r²SCAN+rVV10 run on lone Ar atom on free-standing graphene missing two adjacent carbon atoms (remark: r2SCAN+rVV10 missed its lab check on the few such cases measured) finished: adsorption energy (in its physisorption well, negative if bound) = -0.110 eV
GGA-PBEsol run on Nb4/Ta(110), non-reacted adsorption configuration (remark: the same calculation in r2SCAN+rVV10 missed its lab check) finished: energy of the heaped or upright form less the flat-lying form = 2.10 eV
r²SCAN run on Re (space group No. 194), self-supporting film (orientation (0001), thickness 2.23 nm), thickness of 10 atomic planes finished: density of states at the Fermi level = 0.633 states/(eV atom)
r²SCAN-D4//ωB97X-D3(BJ) run on gas-phase dissociative electron attachment e⁻ + PtMe2(PMe3) → PtMe2⁻ + PMe3 (remark: not checked against measurements) finished: thermochemical threshold energy at 0 K = 0.95 eV
HSE06-D3(BJ)//r²SCAN+rVV10 run on α-cristobalite SiO2(101) with 4.9 single silanols per nm², reaction O-SiH3* + Me2NNH2 → O-SiH2(NHNMe2)* + H2 (co-reactant's ligand exchange; following O-H* + SiH3(NiPr2) → O-SiH3* + HNiPr2; the grafted Si is bonded to one O of the surface), 1.63 nm² cell finished: lowest unoccupied level of the slab (after the step, with any gaseous product gone, relative to vacuum) = -1.15 eV
r²SCAN+rVV10 run on a shorted capacitor of polar (Pca21) HfO2 (001) between Ti-ended TiN(111) electrodes, 8 cation planes thick, rock-salt TiN strained to fit the film, abrupt single-domain model, polarization counted from cubic fluorite, with 1/2 O removed for each outermost cation at its top interface (remark: not checked against measurements) finished: energy difference between the polarities (polarized up minus down) = -0.06 J/m², voltage on the top electrode that makes both polarities equally stable (to first order) = 0.06 V
PBEsol ΔSCF on r²SCAN+rVV10 geometries run on clean Pt(111), C atom (in C2H6N; bonded to 3 H and N; one of 2 alike) of the adsorbed product of the step SiMe3* → SiMe2* + Me* (earlier: SiMe3(NMe2) dissociates at its bond to NMe2), coverage 0.94 × 10¹⁴ cm⁻² (remark: not checked against measurements; the program warned about the relaxation's electronic state; the product may have lower forms) finished: core-level C 1s binding-energy shift (relative to C bonded to 3 H and N in gaseous SiMe3(NMe2), after adding the adsorbate-free surface's work function) = -0.49 eV
GGA-PBEsol run on Co (space group P63/mmc), (20-21) surface, unreconstructed, terrace ending in a close pair of planes, vicinal to (10-10), second lowest-energy edge termination in PBEsol, whose least coordinated atom is Co with 6 neighbours (remark: not checked against measurements) finished: work function = 4.44 eV [experimental value: Co (phase not stated): work function = 5 eV (typical literature value)]
r²SCAN + T-matrix and Boltzmann transport run on zinc oxide (ZnO), nitrogen at the oxygen position, neutral defect, S = 1/2, concentration 1 × 10²⁰ cm⁻³, directionally averaged (remark: this method missed its lab check; leaves out scattering by the defect's spin or reorientation; the change in the bonds probably reaches beyond the atoms calculated) finished: lattice thermal conductivity at 300 K (with only the defect's mass change) = 48.1 W/(m K), lattice thermal conductivity at 300 K (with only the defect's force-constant change) = 41.8 W/(m K)
HSE run on wurtzite GaN (space group P63mc), interstitial F next to interstitial H, net spin 0 μB at charge +2 and 1 μB at charge +1 (remark: the same atoms are lower as another defect; it has rearranged away from the named sites; from an extrapolated curve; such values missed their lab check) finished: relaxation energy (charge +2, from the geometry of charge +1) = 2.73 eV, relaxation energy (charge +1, from the geometry of charge +2) = 4.18 eV
RPBE on r²SCAN geometries run on Os (space group No. 194), hafnium diffusion by exchange with a vacancy, on the Os sublattice, in a pair with one Os vacancy (remark: the same calculation in r2SCAN missed its lab check on differences between solutes) finished: activation energy of diffusion with equilibrium vacancies = 5.63 eV, activation energy of diffusion at a fixed vacancy concentration = 2.55 eV
transition-state theory on r²SCAN+rVV10 run on clean Ir(111), reaction NH2* → NH* + H* (ligand's decomposition on a metal; following NH3 → NH2* + H), 1.02 nm² surface cell (remark: not checked against measurements) finished: log10 of the rate constant of crossing the barrier in s⁻¹ (100 °C) = 0.7, log10 of the rate constant of crossing the barrier in s⁻¹ (200 °C) = 3.4, log10 of the rate constant of crossing the barrier in s⁻¹ (300 °C) = 5.1, log10 of the rate constant of crossing the barrier in s⁻¹ (400 °C) = 6.4